formula  symmetry  system  method  remark  result
C17H22B10  P-1  at 1.5 GPa  r²SCAN+D3(BJ)  -  lowest optical-branch frequency at the BZ center (negative for an imaginary mode) 55.19 cm^-1
CoNiSi2  P2_1  using the CoPtSi2 cell parameters  r²SCAN  -  average nearest-neighbor distance ⟨dNN⟩ 2.346 angstrom; average distance from the Ni site to its 13 nearest neighbors 2.659 angstrom
Hf2GaC  R3m  -  r²SCAN  -  Fermi velocity averaged over the Fermi surface 6.427 10⁵ m/s
ordered Hg0.2Zn0.4Cd0.4S0.2Te0.8  P1  P1 ordering, 56% unlike pairs  r²SCAN  -  E_form -0.5 eV atom⁻¹
C2H6Zn  P2_1/c  -  PET-MAD-S 1.6+D3(BJ) (machine-learned potential)  -  volume 9 Å^3/atom
Ta2Zn  Fmmm  -1% uniaxial strain along [010]  r²SCAN  -  unit cell dimension a 3.594 angstrom; b-axis lattice constant 4.271 angstrom; lattice constant c 13.12 angstrom; density ρ 14.10 g/cm³; average nearest-neighbor distance ⟨dNN⟩ 2.790 angstrom; shortest Ta–neighbor distance in the first coordination shell 2.790 angstrom
cubic perovskite BaSiO3  Pm-3m  -  rigid-ion Morse (force field)  without LO-TO splitting  highest Γ-point phonon frequency 740 cm^-1
NiCu6  C2/m  under uniaxial strain of +1.5% in the [010] direction  HSE06  -  D(E) averaged from about 0.2 eV below to about 0.2 eV above EF 0.262 states/eV per atom; total energy per atom referenced to zero strain 0.607 meV/atom; uniaxial stress σ (positive in tension) 1.284 GPa
ordered BeGeP1.5Sb0.5  C2  using the Be2Ge2P3As cell parameters  HSE06  -  calculated min. direct gap 1.286 eV
SrAg2S2  I4/mmm  -  optB88-vdW  -  E_form -1.0 eV atom⁻¹
FrTlMnF5  Pmmm  -  r²SCAN+rVV10  -  E_form -2.7 eV atom⁻¹
Mg3S2Se  P-4m2  -  GLLB-SC  doubtful  directionally averaged hole effective mass (harmonic mean) 1.265 m₀
Zr8V  I4/mmm  -  PBEsol  -  volume 21 Å^3/atom
Cd5S3SeTe  R3m  -  SevenNet-l3i5 (machine-learned potential)  -  polycrystalline shear modulus in the Voigt-Reuss-Hill approximation 23.94 GPa; Young's modulus (Voigt–Reuss–Hill average) 63.84 GPa; elastic constant C11 93.41 GPa; elastic constant C12 49.26 GPa; elastic constant C13 47.81 GPa; elastic constant C33 97.65 GPa
Mn6Te5S  R3  -0.8% uniaxial strain along [11-20]  HSE06  -  mean strain normal to the load axis 0.245 %
C4H6N2S2Ge  Pmmn  -  r²SCAN+D3(BJ)  -  E_form -0.1 eV atom⁻¹